{"compound": "YMg2Pt9", "space_group": "P4/mmm", "method": "r2SCAN", "volume [Å³/atom]": 15.8}
{"compound": "NaSmCl4", "space_group": "P-1", "method": "r2SCAN+rVV10", "volume [Å³/atom]": 25.2}
{"compound": "BiCu₂Rb₄Sb", "space_group": "Amm2, orthorhombic", "method": "r2SCAN+rVV10", "volume [Å³/atom]": 35.9}
{"compound": "FeHf₂Sc", "space_group": "Cmcm, orthorhombic", "method": "r2SCAN", "volume [Å³/atom]": 19.8}